Simulation summary

Compound	Symmetry	System	Theory	Remark	Result
rhombohedral ordered Mg₀.₅Hg₀.₅O	R3̄m, #166	at 4 GPa	MACE-MPA-0 (machine-learned potential)	-	volume per atom 13 A^3/atom
rhombohedral BaPd₄O₈	R3̄m, #166	-	r2SCAN	doubtful	c-axis length 18.74 angstrom